We ran r²SCAN on substitutional silicon on the yttrium site neighboring substitutional silicon on the yttrium site in cubic yttria in Ia-3 (charge +2, C1 symmetry, local vibrational mode: the 3rd highest of 8) and found that its mode kinetic energy fraction on O at 1.68 Å from the defect's Si is 0.49, its mode kinetic energy fraction on the second of the defect's two Si atoms is 0.25, its mode kinetic energy fraction on O at 1.69 Å from the defect's Si is 0.12, its kinetic energy distribution (KED) fraction for one of the two Si atoms in the defect is 0.06 and its displacement angle θ relative to ⟨111⟩ (other Si of the two in the defect) is 15 degrees.